DFT results

compound	system	theory	remark	result
AlP (F-43m) with Si replacing 1.56% of the Al atoms (3.8×10²⁰ cm⁻³)	neutral dopants arranged periodically, fixed undoped r2SCAN cell, without spin-orbit interaction	LAK on r2SCAN geometries	not checked against measurements	rigid-band Fermi level above the CBM of the pristine host at the same electron density 0.214 eV; DOS at the Fermi level in the rigid-band approximation (undoped host, same electron density) 2.9e+21 per eV per cm³
amorphous indium gallium oxide with an atomic In:Ga ratio of 1:5	Ga atom (neighbours O at 1.89, 1.90, 1.94, 2.03, 2.14 and 2.35 Å; nearest metal Ga at 2.84 Å; 2.49 Å from the defect) at interstitial H (charge +1; as a hydroxyl; nearest metals Ga at 2.3 Å, Ga at 2.5 Å, Ga at 2.5 Å, Ga at 2.7 Å and Ga at 3.2 Å)	LAK ΔSCF on r2SCAN geometries	not checked against measurements; a learned potential made the glass; without the cell's charged background, about 0.2 eV higher per unit of positive charge	core-electron binding energy shift ΔCEBE of Ga 2p from the Ga mean in the defect-free film 0.32 eV
gas-phase addition MoO2(acac)2 + SiH2Cl2 → MoO(SiH2ClO)(acac)2Cl	acac: acetylacetonate	PBE0-D3(BJ)//ωB97X-D3(BJ)	not checked against measurements; part of the path wasn't followed, so the barrier may be higher	activation enthalpy at 298 K relative to the separated reactants on the singlet surface 46.2 kJ/mol
(111) face of β-PbF2	reaction Pb(TMEDA)* + 2 F* → Pb vacancy + PbF2(TMEDA)(g) (TMEDA = tetramethylethylenediamine) at a top Pb atom (originally bonded to 7 F), 1.35 nm² surface cell	r2SCAN+rVV10	not checked against measurements; the vacancy's form may be peculiar to r2SCAN+rVV10	etch product desorption energy 2.50 eV
a shorted capacitor of polar (Pca21) HfO2 (001) between Ti-ended TiN(111) electrodes	8 cation planes thick, rock-salt TiN strained to fit the film, abrupt single-domain model, polarization counted from cubic fluorite, with 1/2 O removed and 1/2 N added for each outermost cation at its top interface, polarized toward the top interface	LDA on r2SCAN+rVV10 geometries	not checked against measurements; a band edge is near the Fermi level in r2SCAN+rVV10, so carriers may spill into the film; electrons in the film probably pin an interface's barrier	shift in the top-electrode electron injection barrier, referenced to the stoichiometric interface -0.77 eV
hydroxylated monoclinic ZrO2(-111), with 4.5 bridging OH per nm²	surface Zr atom (bonded to 6 O, and to C of the adsorbate; 1.8 Å below the adsorbate-free surface's top heavy atom) beside intact adsorbed AlEt3, coverage 0.75 per nm²	r2SCAN ΔSCF on r2SCAN+rVV10 geometries	its lab check passed, but had no case like this; its calibration, in a metal, may not carry over; a bond of the surface opens; less sure, as electrons probably drifted into a level that the hole pulls down; less sure for a transition metal in a compound	Zr 3d5/2 core-level binding energy (CLBE, from the surface's pre-adsorption vacuum level, aligned to one measured peak) 186.13 eV
pristine p(2×2)-reconstructed Ge(100) with buckled dimers	C atom (bonded to 3 H and N; one of 8 alike) of intact adsorbed Ti(NMe2)4, adsorption density 0.78 nm⁻²	r2SCAN ΔSCF on r2SCAN+rVV10 geometries	not checked against measurements	ΔBE(C 1s) referenced to C with 3 H neighbors and one N neighbor in gaseous Ti(NMe2)4, 8-atom average -0.10 eV; initial-state part of the C 1s shift (relative to C bonded to 3 H and N in gaseous Ti(NMe2)4, a mean over 8 such atoms) 1.46 eV; final-state (screening) part of the C 1s shift (relative to C bonded to 3 H and N in gaseous Ti(NMe2)4, a mean over 8 such atoms) -1.56 eV
amorphous indium gallium oxide with an atomic In:Ga ratio of 2:1	O atom (bonded to 3 In; 3.09 Å from the defect) at an O vacancy (charge +2; the missing O was bonded to 1 In and 2 Ga; nearest metals Ga at 2.6 Å, In at 2.7 Å, In at 2.9 Å, Ga at 2.9 Å and Ga at 3.5 Å)	HSE06 on r2SCAN geometries	such values missed their lab check; a learned potential made the glass; includes a lasting rearrangement of the glass	C_Q (e²qQ/h) of ¹⁷O 5.32 MHz